Calculated properties

r2SCAN gives a (001) slab of Rb$_4$In$_2$S$_5$ (space group P$\bar{1}$) (remark: on (001), next to In and S) a barrier to splitting gaseous H2 in r2SCAN of 1.045 eV, a transition-state energy for splitting H2 in r2SCAN of 1.04 eV and an energy of H2's fragments side by side in r2SCAN of -0.08 eV.
r2SCAN gives a (210) slab of sphalerite (ZnS) (remark: on (210), nearest to S and Zn) a barrier to splitting gaseous H2 in r2SCAN of 0 eV, a barrier to splitting adsorbed H2 in r2SCAN of 0.10 eV and a transition-state energy for splitting H2 in r2SCAN of 0.00 eV.
r2SCAN gives a (010) slab of Ti$_3$ZnN (space group Cmcm) (remark: on (010), nearest to Ti) a barrier to splitting gaseous H2 in r2SCAN of 0.03 eV.
r2SCAN predicts that a (0001) slab of KZnSb (space group P6$_3$/mmc) (remark: on (0001), next to K, Sb and Zn) has a barrier to splitting gaseous H2 in r2SCAN of 1.087 eV, an energy of H2's fragments side by side in r2SCAN of 0.84 eV and a transition-state energy for splitting H2 in r2SCAN of 1.09 eV.
r2SCAN predicts that a (100) slab of Ag$_2$GeTe$_2$Se (space group Cmc2$_1$) (remark: on (100), nearest to Ag and Ge) has a barrier to splitting gaseous H2 in r2SCAN of 1.428 eV.
the study of a molecule's splitting in DFT (r2SCAN, on a path from the gas that only a learned potential relaxed) gives a (101) slab of Zr$_2$Si (space group I4/mcm) (remark: on (101)) a barrier to splitting gaseous H2 in r2SCAN of 0 eV.
r2SCAN predicts that the (01-12) surface of Ca3IrO6 (space group R-3) (remark: on (01−12), with the saddle 0.02 eV below the gas) has a barrier to splitting gaseous H2 in r2SCAN of 0 eV.
r2SCAN predicts that a (110) slab of Ga$_2$SiTe (space group I$\bar{4}$2d) (remark: on (110), nearest to Ga and Si) has a barrier to splitting gaseous H2 in r2SCAN of 0.666 eV and a transition-state energy for splitting H2 in r2SCAN of 0.67 eV.
r2SCAN gives a (211) slab of Ti$_2$NbGe$_2$ (space group P4/mbm) (remark: on (211), with the saddle 0.48 eV below the gas) a barrier to splitting gaseous H2 in r2SCAN of 0 eV.
r2SCAN gives a (110) slab of NbSe$_4$ (space group P4/mcc) (remark: on (110), next to Se) a barrier to splitting gaseous H2 in r2SCAN of 0.895 eV, an energy of H2's fragments side by side in r2SCAN of 0.25 eV and a transition-state energy for splitting H2 in r2SCAN of 0.89 eV.
the study of a molecule's splitting in DFT (r2SCAN, on a path from the gas that only a learned potential relaxed) gives the (2-1-11) surface of Ti6N (space group P-31m) (remark: on (2−1−11)) a barrier to splitting gaseous H2 in r2SCAN of 0 eV.
r2SCAN predicts that a (001) slab of NbPd$_6$Ag (space group P4/mmm) (remark: on the PdAg side of (001), with the saddle 0.16 eV below the gas) has a barrier to splitting gaseous H2 in r2SCAN of 0 eV.